Calculated properties

DFT-r2SCAN predicts that NaTlS (space group #166) has a density of 5.28 g/cm³, an energy above competing phases of 14 meV/atom and a cohesive energy of 2.88 eV/atom. r2SCAN+rVV10 gives BaPbS2 (space group R-3m) a density of 5.78 g/cm³, an energy above competing phases of 20 meV/atom and a cohesive energy of 4.41 eV/atom. r2SCAN+rVV10 predicts that Li₂AuP (space group #15) has a density of 5.66 g/cm³, an energy above competing phases of -32 meV/atom and a cohesive energy of 3.27 eV/atom. DFT-PBEsol predicts that La₂MgBe₂Si₄ (space group #65) has a density of 3.94 g/cm³ and a states at Fermi level of 0.31 per eV per atom. DFT-r2SCAN gives Au₃Zn (space group #139) a density of 16.38 g/cm³, an energy above competing phases of 15 meV/atom, a cohesive energy of 3.07 eV/atom and a states at Fermi level of 0.22 per eV per atom. In the lab, Y6WO12 (Fm-3m) shows a density of 6000 kg/m³. r2SCAN+rVV10 predicts that Y6WO12 (space group R-3) has a density of 5.94 g/cm³, an energy above competing phases of -10 meV/atom and a cohesive energy of 7.29 eV/atom. DFT-r2SCAN gives CsScO₂ (space group #166) a density of 5.40 g/cm³, an energy above competing phases of 121 meV/atom and a cohesive energy of 5.39 eV/atom. r2SCAN+rVV10 predicts that LuTe₄ (space group #129) has a density of 7.53 g/cm³, an energy above competing phases of 54 meV/atom, a cohesive energy of 3.64 eV/atom and a states at Fermi level of 0.31 per eV per atom. DFT-r2SCAN gives NaBa2TcH6 (space group P-3m1) a density of 4.25 g/cm³, an energy above competing phases of 56 meV/atom and a cohesive energy of 2.99 eV/atom. In experiments on InSe (phase not stated), the density is 5.55 g/cm³. r2SCAN+rVV10 gives InSe (space group Pnnm) a density of 6.12 g/cm³, an energy above competing phases of 16 meV/atom and a cohesive energy of 3.31 eV/atom. r2SCAN+rVV10 gives ordered LiSn₀.₅Ge₀.₅S₂ (space group #5) a density of 3.32 g/cm³, an energy above competing phases of 19 meV/atom and a cohesive energy of 3.77 eV/atom. As measured, SnTaS2 (P63/mmc) has a density of 7.31 g/cm³ (density from cell, neutron powder diffraction). r2SCAN+rVV10 predicts that SnTaS₂ (space group #187) has a density of 7.29 g/cm³, a cohesive energy of 5.46 eV/atom and a states at Fermi level of 0.256 per eV per atom.